Computed values

crystal & space group & system & functional & remark & result & lab value \\
\hline
low-density a-InGaZnO$_4$ (ρ = 4.75 g/cm³) & - & O atom (bonded to 1 In, 1 Ga and 1 Zn; to 2 In, 1 Ga and 1 Zn without the defect; 3.40 Å from the defect) at an O vacancy (charge +2; the missing O was bonded to 3 In; nearest metals In at 2.4 Å, In at 2.6 Å, In at 2.9 Å, Zn at 3.1 Å and In at 4.0 Å) & HSE06 on r2SCAN geometries & such values missed their lab check; a learned potential made the glass & ¹⁷O quadrupolar coupling constant C_Q -3.77 MHz & - \\
a-InGaZnO (In:Ga:Zn = 3:2:1) & - & O atom (bonded to 2 In and 2 Zn; 3.60 Å from the defect) at an O vacancy (charge +2; the missing O was bonded to 2 In, 1 Ga and 1 Zn; nearest metals Zn at 2.5 Å, In at 2.8 Å, Ga at 2.8 Å, In at 3.3 Å and In at 3.5 Å) & LAK on r2SCAN geometries & such values missed their lab check; a learned potential made the glass; includes a lasting rearrangement of the glass & ¹⁷O quadrupolar coupling constant C_Q 1.98 MHz & - \\
Si-Si scission by HF(aq) (Si model cluster: SiH(SiH$_3$)(OH)-SiH$_3$) & - & 3 further explicit waters, etchant at 1 mol/L, associative path & r2SCAN-D4/SMD//B3LYP-D4 & this method missed its lab check & overall free-energy barrier ΔG‡ (25 °C, largest climb from the reactants or any earlier minimum) 86.8 kJ mol⁻¹; log10 of the per-bond transition state theory rate in s⁻¹ at 25 °C in 1 M etchant -2.4 & - \\
gaseous AsH2(OMe)⁺ & - & doublet, cation of: methoxyarsine & ωB97X-D3(BJ) & - & zero-point vibrational energy 1.581 eV; harmonic frequency of the softest vibrational mode 104 cm-1; ω$_{max}$ (harmonic) 3203 cm-1 & - \\
activated complex in the gas-phase protolytic reaction between SnCl$_4$ and N$_2$H$_4$ that yields Sn(NH$_2$NH)Cl$_3$ and HCl & - & singlet path & ωB97X-D3(BJ) & - & Sn-Cl distance (breaking bond) 3.12 Å; Sn–Cl Mayer BO (bond being broken) 0.24; H-N distance (breaking bond) 1.48 Å; H–N Mayer BO (bond being broken) 0.22; d(Sn–N) of the forming bond 2.06 Å; Mayer bond order of the forming Sn-N bond 0.93 & - \\
fluorite-type Ga$_2$Pt & Fm$\bar{3}$m, no. 225 & - & DFT (PBEsol) & - & a-axis lattice constant 5.921 Å & a = 5.92 Å (fluorite, 298 K) \\
gas-phase reaction Ti(NHtBu)4 → Ti(NH2)(NHtBu)3 + Me2C=CH2 & - & - & transition-state theory on ωB97M(2)//PBE0-D3(BJ) & not checked against measurements & lg(k∞/s⁻¹) at T = 200 °C -16.8; lg(k∞/s⁻¹) at T = 300 °C -11.6; lg(k∞/s⁻¹) at T = 400 °C -7.9 & - \\
bare Ge(100), with buckled dimers (p(2×2)) & - & Hf atom (in C6H18HfN3; bonded to 3 N, and to 2 Ge of the surface) of the adsorbed product of the step Hf(NMe2)4 → Hf(NMe2)3* + NMe2*, coverage 0.78 per nm² & PBEsol ΔSCF on r2SCAN+rVV10 geometries & its lab check passed, but had no case like this; its calibration, in a metal, may not carry over; the product may have lower forms; less sure, as electrons probably drifted into a level that the hole pulls down; less sure for a transition metal in a compound & Hf 4f7/2 core ionization energy (relative to the vacuum level of the surface with no adsorbate, calibrated using one experimental peak) 20.37 eV & - \\
gas-phase reaction SbBr3 → SbBr2 + Br & - & - & PBE0-D3(BJ) & - & d(Sb-Br) to the leaving ligand in the reactant 2.494 Å; Wiberg-Mayer bond order to the leaving group (total) 0.91; k$_{rel}$ (relaxed force constant) of the bond undergoing dissociation 179 N/m; total Bader charge of the departing ligand in the reactant complex -0.45 e; unrelaxed electronic dissociation energy 287 kJ mol⁻¹ & - \\
Si0.5Ge0.5(100)-(2×1), with one H on each dimer atom & - & etch step (*Ge)(*GeH)(*Si)Si(OH) + H2O(g) → (*Ge)(*GeH)Si(OH)2 + *SiH (H2O breaking the Si-Si back bond), at the Si that starts bonded to O at 1.66, Si at 2.36, Ge at 2.40 and Ge at 2.47 Å, whose 2.36 Å bond breaks, 1.22 nm² cell & r2SCAN+rVV10 & one random arrangement of the alloy & length of the newly formed Si–O bond in the product 1.65 Å; length of the newly formed Si–H bond in the product 1.49 Å & - \\
adsorbed MoF$_6$ on the NH-terminated TiN(111) surface, with NH groups occupying all of the next N positions & - & coverage 1.08 per nm², intact & r2SCAN+rVV10 & an idealized termination & net Bader charge of the adsorbate -0.92 e; change in surface work function due to the adsorbate 3.21 eV; modulus of the adsorbate's Hirshfeld-projected spin magnetic moment 0.95 μB & - \\
polar orthorhombic Hf$_{0.5}$Zr$_{0.5}$O$_2$ (space group 29) with cation-site Y at 6.25% and compensating O vacancies on 1.56% of the O sublattice & - & (111) film at +2% biaxial strain, one quasi-random Hf15Zr15Y2O63 cell, lowest unconstrained path found for polarization reversal in 32 formula units & DFT (r2SCAN) & not checked against measurements & energy barrier for polarization reversal 18.5 meV per formula unit & - \\
low-cristobalite SiO$_2$ (101) facet terminated by single silanols at 4.9/nm² & - & surface O atom (bonded to Si, and to Mo of the adsorbate; 0.2 Å above the adsorbate-free surface's top heavy atom) beside the adsorbed product of the step O-H* + Mo(NtBu)2(NMe2)2 → O-Mo(NtBu)(NHtBu)(NMe2)2*, coverage 0.61 per nm² & HSE06 ΔSCF on r2SCAN+rVV10 geometries & its lab check passed, but had no case like this; the product may have lower forms & O 1s core ionization energy (relative to the vacuum level of the surface with no adsorbate, calibrated using one experimental peak) 535.60 eV; binding energy offset of the oxygen 1s photoemission peak from the substrate's own peak -2.35 eV & - \\
N$_2$ molecule at an interstitial site in amorphous InGaZnO with an In:Ga:Zn ratio of 1:3:2 & - & at a site beside a void where it rests at charge 0 as an N2 molecule, with N bonded to no metal, and N bonded to no metal, Fermi level at the conduction band minimum, against N2 gas & HSE06 (relaxed in HSE06) & a learned potential made the glass; not checked against measurements; without dispersion; one site in one model & E$_{form}$, charge state 0 1.53 eV & - \\
Ni substituting for Si at the coincidence interface of Pnma NiSi(010) with two sheets of graphene & - & substituting for Si 3.0 Å from the interface plane, one antisite atom per 1.13 nm², matched at 4:21 surface cells, rotated by 12.6°, graphene strained by 2.4% and 1% & r2SCAN+rVV10 & not checked against measurements; an idealized interface, with no sites tried inside the graphene; the antisite atom relaxes over 1 Å off that site & solute segregation energy, referenced to a substitutional site in bulk NiSi (negative values favour segregation) -0.81 eV & - \\
an adlayer of atomic F on Ru/Si-terminated CsCl-type RuSi(110) & - & 0.97 nm² cell & optB88-vdW//rev-vdW-DF2 & not checked against measurements; the surface itself rearranges; may be far too high, as forms that rebuild the surface were set aside & integral formation energy per adsorbate at 16.5 nm⁻², referred to gaseous F$_2$ -3.39 eV & - \\
Br-exchanged Si(111):H (one H per top Si atom) with 0.9 H per nm² converted to Br & - & 1.15 nm² cell & r2SCAN+rVV10 & - & mean net atomic charge (Bader) of added Br with 1 Si neighbors -0.69 e; average Br-Si distance for added Br with 1 bonded Si neighbors 2.257 Å & - \\
a-InGaZnO (In:Ga:Zn = 2:1:1) & - & O atom (bonded to 3 In and 1 Ga; 2.48 Å from the defect) at an O vacancy holding one H (charge -1; as H on metal; the missing O was bonded to 3 In and 1 Zn; nearest metals Ga at 1.6 Å, In at 1.7 Å, In at 2.4 Å, Zn at 3.0 Å and In at 3.6 Å) & LAK on r2SCAN geometries & such values missed their lab check; a learned potential made the glass; metals trap two of the electrons, and in HSE06 such forms are almost never as stable as charge +1 & ¹⁷O quadrupolar coupling constant C_Q 3.31 MHz & - \\
3C-SiC & F-43m & Ru on Si's site, in its lowest form at each charge & DFT (r2SCAN) & not checked against measurements & isotropic elastic dipole in charge state 0 (positive for lattice expansion) 7.6 eV & - \\
gas-phase reaction Al(iPr-amd)(CH3)2 → Al(CH3)3 + CH3CH(CH3)NCNCH(CH3)CH3 & - & iPr-amd: N,N'-diisopropylacetamidinate & transition-state theory on ωB97M-V//PBE0-D3(BJ) with Lindemann falloff & this method missed its lab check on main-group rates; the saddle lies below the separated products; a bond opens before this saddle, over an unknown barrier & log10 of an upper bound on the rate constant in s⁻¹ at 300 °C, in 100 Pa of N$_2$ -9.6 & - \\
the gas-phase dissociative ionization e⁻ + BH(OtBu) → BH + OtBu⁺ (rearranged) + 2 e⁻ & - & - & CCSD(T)//ωB97X-D3(BJ) & not checked against measurements & 0 K thermochemical limit for the reaction 10.99 eV & - \\
transition state for gas-phase ligand exchange between SiH$_2$I$_2$ and Al(C$_2$H$_5$)$_3$ to give SiHI$_2$CH$_2$CH$_3$ and AlH(C$_2$H$_5$)$_2$ & - & singlet path & ωB97X-D3(BJ) & - & d(Al–H) of the forming bond 1.72 Å; Mayer bond order of the forming Al-H bond 0.37 & - \\
CH$_3$I(ads) on Cu(111) & - & - & rev-vdW-DF2 & this method missed its lab check on binding energies & ΔG$_{ads}$ (harmonic approximation, 200 °C, 10 Pa) 0.50 eV; ΔG$_{ads}$ (harmonic approximation, 300 °C, 10 Pa) 0.71 eV; ΔG$_{ads}$ (harmonic approximation, 400 °C, 10 Pa) 0.92 eV & - \\
the reaction MoO2F2(g) + (CH3)2NNH2(g) → Mo(s) + 2 HCN(g) + 2 H2O(g) + 2 HF(g) & - & - & r2SCAN+rVV10//rev-vdW-DF2 & this method missed its lab check, putting depositions too far uphill & E$_{elec}$(products) − E$_{elec}$(reactants) 3.65 eV; free energy change of the reaction at 200 °C, 1 bar of each gas 0.59 eV; free energy change of the reaction at 300 °C, 1 bar of each gas 0.01 eV; free energy change of the reaction at 400 °C, 1 bar of each gas -0.57 eV & - \\